Calculated properties

With r2SCAN+rVV10, we obtain for ZnSnSb2 (#115) a reflectance (450 nm) of 46 %, a reflectance (550 nm) of 40 %, a reflectance (633 nm) of 39 % and a reflectance (650 nm) of 39 %. With r²SCAN, we obtain for Hf5ZrIn6 (#71) a reflectance (450 nm) of 45 %, a reflectance (550 nm) of 48 %, a reflectance (633 nm) of 49 % and a reflectance (650 nm) of 49 %. Calculations on ThTc4Ge2 (#65) with r²SCAN yield a reflectance (450 nm) of 58 %, a reflectance (550 nm) of 55 %, a reflectance (633 nm) of 54 % and a reflectance (650 nm) of 54 %. With r²SCAN, we obtain for LaCu4Ge2 (#65) a reflectance (450 nm) of 47 %, a reflectance (550 nm) of 53 %, a reflectance (633 nm) of 54 % and a reflectance (650 nm) of 55 %.